Formula & System & Method & Remark & Energy of segregation from the centre of the film (negative if favourable) [eV per Ta] \\
\hline
Pca2_1 ZrO$_{2}$ (001) slab in vacuum (6 cation layers) & polar axis c, 1×2 cell, with 2 × (OH⁻ added on the positive face and H⁺ added on the negative face), doped with 1 Ta for Zr and 1 N for O per 53 Å² cell, dopants in the outermost cation layer at the polarization's negative face & r²SCAN on r²SCAN+rVV10 geometries & the same calculation in r2SCAN+rVV10 missed its lab check & -1.060 \\